First-principles data

FeCeSb$_{2}$ (space group C2/m, monoclinic); r²SCAN; formation energy: -0.64 eV/atom